DFT results

We ran DFT (r2SCAN) on an isolated B solute atom in orthorhombic Hf₄GaN₂ (space group Cmcm) and found that its E_sol(B_N) is -1.35 eV, its E_sol(B_N) at the solubility limit is 0.11 eV and its change in supercell volume on replacing one nitrogen atom with boron is 6.0 Å3.
We ran DFT (r2SCAN) on an isolated B solute atom in rhombohedral Ga₂Hf₅N₃ (space group R3̄m) and found that its E_sol(B_N) is -1.24 eV, its E_sol(B_N) at the solubility limit is 0.05 eV and its change in supercell volume on replacing one nitrogen atom with boron is 5.9 Å3.
We ran DFT (r2SCAN) on an isolated B solute atom in rocksalt manganese mononitride and found that its E_sol(B_N) is 1.44 eV, its E_sol(B_N) at the solubility limit is 3.60 eV and its change in supercell volume on replacing one nitrogen atom with boron is -0.3 Å3.
When an isolated B solute atom in WC-type niobium nitride is calculated with DFT (r2SCAN), the E_sol(B_N) is 0.98 eV, the E_sol(B_N) at the solubility limit is 2.19 eV and the change in supercell volume on replacing one nitrogen atom with boron is 2.7 Å3.